Computed values

Crystal  Space group  System  lab value  Functional  Remark  Heat of formation [eV atom⁻¹]
Cs2CdHgBr6  Fm-3m  -  -  PET-OMat-S (machine-learned potential)  -  -1.25
Cu3S4  Fd-3m  -  -  SevenNet-0 (machine-learned potential)  -  -0.05
GeSiC  P3m1  -  -  PBEsol  -  0.37
chalcopyrite CuInTe2  -  -  formation enthalpy = -107.1 kJ/mol  MACE-MPA-0 (machine-learned potential)  -  -0.30
Fe3NiAsP  Pmn21  -  -  PBEsol  -  -0.38
Al5In3O12  P1  -  -  PBEsol  doubtful: it includes the strain energy of another functional's geometry  -2.48
Mg2Zn3Te5  Imm2  -  -  PBE+D3(BJ)  doubtful: it includes the strain energy of another functional's geometry  -0.60
Ga2AlN3  Pm  -  -  r2SCAN+rVV10  doubtful: it includes the strain energy of another functional's geometry  -1.06
CrTaSe4  Pmn21  -  -  PET-OMat-S (machine-learned potential)  doubtful: it includes the strain energy of another functional's geometry  -0.64
1T-PtSe2  P-3m1  sheet, 1 layer  -  LDA  doubtful: it includes the strain energy of another functional's geometry  -0.31
Pb3Si2C3  P3m1  2D sheet, 1 layer  -  rev-vdW-DF2  -  0.57
BaTeO3  P21/m  -  -  WC  -  -2.00